formula & space group & system & theory & remark & result \\
\hline
RbVO$_{3}$ & Pbcm, orthorhombic & hole transport & HSE06 + SOC & The holes are so heavy that they may hop rather than move in bands, which the calculation assumes & highest power factor over relaxation time (300 K) 20 ×10¹⁰ W/(m K² s); highest power factor over relaxation time (600 K) 28 ×10¹⁰ W/(m K² s); highest power factor over relaxation time (900 K) 29 ×10¹⁰ W/(m K² s) \\
Ba$_{3}$SbBO$_{3}$ & P6$_{3}$/mmc, hexagonal & electrons as charge carriers & HSE06 + SOC & - & highest power factor over relaxation time (600 K) 46 ×10¹⁰ W/(m K² s); highest power factor over relaxation time (900 K) 56 ×10¹⁰ W/(m K² s) \\
Ba$_{3}$Sc$_{2}$O$_{5}$F$_{2}$ & I4/mmm, tetragonal & electrons as charge carriers & HSE06 + SOC & - & highest power factor over relaxation time (300 K) 9.4 ×10¹⁰ W/(m K² s); highest power factor over relaxation time (600 K) 25 ×10¹⁰ W/(m K² s); highest power factor over relaxation time (900 K) 42 ×10¹⁰ W/(m K² s) \\
ZnH$_{2}$C$_{4}$O$_{4}$ & C2/c, monoclinic & hole transport & r2SCAN + SOC & The holes are so heavy that they may hop rather than move in bands, which the calculation assumes & highest power factor over relaxation time (600 K) 12 ×10¹⁰ W/(m K² s); highest power factor over relaxation time (900 K) 12 ×10¹⁰ W/(m K² s) \\
Bi2In2Se5 & P-3m1 & electrons & HSE06 + SOC & - & highest power factor over relaxation time (300 K) 3.2 ×10¹⁰ W/(m K² s) \\
ReP$_{3}$ & Pnma, orthorhombic & electrons as charge carriers & HSE06 + SOC & - & highest power factor over relaxation time (300 K) 10 ×10¹⁰ W/(m K² s); highest power factor over relaxation time (600 K) 33 ×10¹⁰ W/(m K² s); highest power factor over relaxation time (900 K) 57 ×10¹⁰ W/(m K² s) \\
LaAgO2 & P63/mmc & holes & HSE06 + SOC & - & highest power factor over relaxation time (300 K) 34 ×10¹⁰ W/(m K² s); highest power factor over relaxation time (600 K) 51 ×10¹⁰ W/(m K² s); highest power factor over relaxation time (900 K) 63 ×10¹⁰ W/(m K² s) \\
Ba$_{6}$Hf$_{5}$S$_{16}$ & I4/mmm, tetragonal & electrons as charge carriers & r2SCAN + SOC & The undoped crystal's own electrons and holes change the coefficient by 10 μV/K or more up to 10¹⁸ per cm³ at 900 K, and the second set's often at heavier doping and lower temperature too. Those values hang on the gap, and on giving electrons and holes the same relaxation time. r2SCAN usually makes a gap too narrow. HSE06 gives these bands a gap of 1.32 eV & highest power factor over relaxation time (with a coefficient of at least 100 microvolt per K, 600 K) 9.1 ×10¹⁰ W/(m K² s); highest power factor over relaxation time (with a coefficient of at least 100 microvolt per K, 900 K) 20 ×10¹⁰ W/(m K² s) \\
MgNiF$_{6}$ & R-3, rhombohedral & hole transport & HSE06 + SOC & The holes are so heavy that they may hop rather than move in bands, which the calculation assumes & highest power factor over relaxation time (300 K) 19 ×10¹⁰ W/(m K² s); highest power factor over relaxation time (600 K) 19 ×10¹⁰ W/(m K² s); highest power factor over relaxation time (900 K) 18 ×10¹⁰ W/(m K² s) \\
LiAlSe2 & Pna21 & holes & HSE06 + SOC & - & highest power factor over relaxation time (900 K) 21 ×10¹⁰ W/(m K² s) \\
Ca2CuZn2P3 & P63/mmc & electrons & HSE06 + SOC & - & highest power factor over relaxation time (300 K) 25 ×10¹⁰ W/(m K² s); highest power factor over relaxation time (600 K) 63 ×10¹⁰ W/(m K² s); highest power factor over relaxation time (900 K) 98 ×10¹⁰ W/(m K² s) \\
WSe$_{2}$ & P-6m2, hexagonal & electrons as charge carriers & HSE06 + SOC & - & highest power factor over relaxation time (with a coefficient of at least 100 microvolt per K, 300 K) 10 ×10¹⁰ W/(m K² s) \\
β-CdP$_{2}$ & - & electrons as charge carriers & HSE06 + SOC & - & highest power factor over relaxation time (300 K) 9.1 ×10¹⁰ W/(m K² s); highest power factor over relaxation time (600 K) 19 ×10¹⁰ W/(m K² s); highest power factor over relaxation time (900 K) 32 ×10¹⁰ W/(m K² s) \\
Sr$_{3}$P$_{4}$O$_{13}$ & P-1, triclinic & hole transport & r2SCAN + SOC & The holes are so heavy that they may hop rather than move in bands, which the calculation assumes & highest power factor over relaxation time (300 K) 5.7 ×10¹⁰ W/(m K² s); highest power factor over relaxation time (600 K) 5.0 ×10¹⁰ W/(m K² s); highest power factor over relaxation time (900 K) 4.5 ×10¹⁰ W/(m K² s) \\
BaNb$_{2}$O$_{3}$(PO$_{4}$)$_{2}$ & R-3c, rhombohedral & hole transport & HSE06 + SOC & The holes are so heavy that they may hop rather than move in bands, which the calculation assumes & highest power factor over relaxation time (300 K) 6.8 ×10¹⁰ W/(m K² s); highest power factor over relaxation time (600 K) 9.7 ×10¹⁰ W/(m K² s); highest power factor over relaxation time (900 K) 11 ×10¹⁰ W/(m K² s) \\
WMo2Se6 & P3m1 & electrons & HSE06 + SOC & - & highest power factor over relaxation time (300 K) 21 ×10¹⁰ W/(m K² s); highest power factor over relaxation time (600 K) 44 ×10¹⁰ W/(m K² s); highest power factor over relaxation time (900 K) 63 ×10¹⁰ W/(m K² s) \\
K$_{6}$Si$_{2}$O$_{7}$ & P2$_{1}$/c, monoclinic & hole transport & HSE06 + SOC & The holes are so heavy that they may hop rather than move in bands, which the calculation assumes & highest power factor over relaxation time (300 K) 6.1 ×10¹⁰ W/(m K² s); highest power factor over relaxation time (600 K) 5.0 ×10¹⁰ W/(m K² s); highest power factor over relaxation time (900 K) 4.0 ×10¹⁰ W/(m K² s) \\
cubic RuTe$_{2}$ & - & hole transport & HSE06 + SOC & - & highest power factor over relaxation time (300 K) 31 ×10¹⁰ W/(m K² s); highest power factor over relaxation time (600 K) 53 ×10¹⁰ W/(m K² s); highest power factor over relaxation time (900 K) 63 ×10¹⁰ W/(m K² s) \\
monoclinic (NH4)2SrFe(CN)6 & P21/c & conduction electrons & r2SCAN + SOC & The electrons are so heavy that they may hop rather than move in bands, which the calculation assumes & highest power factor over relaxation time (300 K) 7.2 ×10¹⁰ W/(m K² s); highest power factor over relaxation time (600 K) 7.7 ×10¹⁰ W/(m K² s); highest power factor over relaxation time (900 K) 8.0 ×10¹⁰ W/(m K² s) \\
YBiMg2O6 & R3 & holes & HSE06 + SOC & The holes are so heavy that they may hop rather than move in bands, which the calculation assumes & highest power factor over relaxation time (300 K) 23 ×10¹⁰ W/(m K² s); highest power factor over relaxation time (600 K) 27 ×10¹⁰ W/(m K² s); highest power factor over relaxation time (900 K) 27 ×10¹⁰ W/(m K² s) \\
MgZn$_{4}$Se$_{5}$ & P3m1, trigonal & electrons as charge carriers & r2SCAN + SOC & - & highest power factor over relaxation time (300 K) 1.5 ×10¹⁰ W/(m K² s); highest power factor over relaxation time (600 K) 3.5 ×10¹⁰ W/(m K² s) \\
CaB$_{12}$H$_{12}$ & C2/c, monoclinic & hole transport & HSE06 + SOC & The holes are so heavy that they may hop rather than move in bands, which the calculation assumes & highest power factor over relaxation time (300 K) 9.3 ×10¹⁰ W/(m K² s); highest power factor over relaxation time (600 K) 13 ×10¹⁰ W/(m K² s); highest power factor over relaxation time (900 K) 13 ×10¹⁰ W/(m K² s) \\
Hg$_{2}$GeSiAs$_{4}$ & I-4, tetragonal & hole transport & HSE06 + SOC & - & highest power factor over relaxation time (300 K) 6.5 ×10¹⁰ W/(m K² s); highest power factor over relaxation time (600 K) 23 ×10¹⁰ W/(m K² s); highest power factor over relaxation time (900 K) 44 ×10¹⁰ W/(m K² s) \\
La$_{2}$YInO$_{6}$ & P2$_{1}$/c, monoclinic & electrons as charge carriers & HSE06 + SOC & - & highest power factor over relaxation time (with a coefficient of at least 100 microvolt per K, 300 K) 2.9 ×10¹⁰ W/(m K² s) \\
C$_{14}$H$_{18}$CdO$_{12}$S$_{2}$ & P-1, triclinic & hole transport & r2SCAN + SOC & The holes are so heavy that they may hop rather than move in bands, which the calculation assumes & highest power factor over relaxation time (300 K) 5.0 ×10¹⁰ W/(m K² s) \\
Ca$_{2}$Ti$_{7}$O$_{16}$ & R-3, rhombohedral & electrons as charge carriers & HSE06 + SOC & The electrons are so heavy that they may hop rather than move in bands, which the calculation assumes & highest power factor over relaxation time (300 K) 21 ×10¹⁰ W/(m K² s); highest power factor over relaxation time (600 K) 27 ×10¹⁰ W/(m K² s); highest power factor over relaxation time (900 K) 28 ×10¹⁰ W/(m K² s) \\
VFe$_{4}$AlSi$_{2}$ & R-3m, rhombohedral & hole transport & HSE06 + SOC & - & highest power factor over relaxation time (300 K) 12 ×10¹⁰ W/(m K² s); highest power factor over relaxation time (600 K) 33 ×10¹⁰ W/(m K² s); highest power factor over relaxation time (900 K) 54 ×10¹⁰ W/(m K² s) \\
CsGeTaS$_{5}$ & P-1, triclinic & hole transport & HSE06 + SOC & - & highest power factor over relaxation time (300 K) 11 ×10¹⁰ W/(m K² s); highest power factor over relaxation time (600 K) 19 ×10¹⁰ W/(m K² s); highest power factor over relaxation time (900 K) 25 ×10¹⁰ W/(m K² s) \\
Hg$_{4}$CdS$_{5}$ & P3m1, trigonal & hole transport & r2SCAN + SOC & The undoped crystal's own electrons and holes change the coefficient by 10 μV/K or more up to 10¹⁹ per cm³ at 300 K, up to 10²⁰ at 600 K and up to 10²⁰ at 900 K, and the second set's often at heavier doping and lower temperature too. Those values, of which some even have their sign reversed, hang on the gap, and on giving electrons and holes the same relaxation time. r2SCAN usually makes a gap too narrow & highest power factor over relaxation time (300 K) 4.2 ×10¹⁰ W/(m K² s); highest power factor over relaxation time (600 K) 15 ×10¹⁰ W/(m K² s); highest power factor over relaxation time (900 K) 29 ×10¹⁰ W/(m K² s) \\
alpha-BaCaAlF$_{7}$ & - & hole transport & r2SCAN + SOC & The holes are so heavy that they may hop rather than move in bands, which the calculation assumes & highest power factor over relaxation time (300 K) 1.0 ×10¹⁰ W/(m K² s); highest power factor over relaxation time (600 K) 0.70 ×10¹⁰ W/(m K² s); highest power factor over relaxation time (900 K) 1.2 ×10¹⁰ W/(m K² s) \\
Sc$_{4}$Zr$_{3}$O$_{12}$ & P1, triclinic & electrons as charge carriers & r2SCAN + SOC & - & highest power factor over relaxation time (600 K) 7.2 ×10¹⁰ W/(m K² s); highest power factor over relaxation time (900 K) 8.5 ×10¹⁰ W/(m K² s) \\
triclinic ZnMoO$_{4}$ & - & hole transport & r2SCAN + SOC & The holes are so heavy that they may hop rather than move in bands, which the calculation assumes & highest power factor over relaxation time (300 K) 3.6 ×10¹⁰ W/(m K² s); highest power factor over relaxation time (600 K) 4.1 ×10¹⁰ W/(m K² s); highest power factor over relaxation time (900 K) 4.6 ×10¹⁰ W/(m K² s) \\